compound & symmetry & case & method & minimum site-exchange energy of two unlike atoms [eV] \\
\hline
hexagonal GdBeGe & P6$_3$/mmc & elements: metals & r²SCAN & 1.40 \\
Zr2Co & I4/mcm & - & r²SCAN & 2.21 \\
TiNi2Hg3 & Fd-3m & elements: metals & r²SCAN & 1.31 \\
tetragonal Ra$_2$InSb$_2$F & P$\bar{4}$m2 & - & r²SCAN+rVV10 & 2.31 \\